GGA-PBE gives the InAlS3 (11-20) surface [R3c, rhombohedral] (12.6 Å film) an electron affinity of 4.98 eV.

r²SCAN predicts that SnGeSTe [R3m, rhombohedral] has a lattice constant a of 4.131 Å and a lattice constant c of 21.85 Å.

GGA-PBEsol predicts that B6PN5 [P31m, trigonal] has a density of 3.388 g/cm³, a mean distance to the nearest neighbour of 1.611 Å, a lattice constant a of 4.614 Å, a lattice constant c of 4.411 Å, a mean distance from N to its 4 nearest neighbours of 1.604 Å and a mean distance from P to its 4 nearest neighbours of 1.843 Å.

LDA predicts that the (110) face of beta-brass (CuZn) [Pm-3m, cubic] (10.5 Å film) (remark: doubtful: it includes the strain energy of another functional's geometry) has a surface energy of 1.56 J/m2.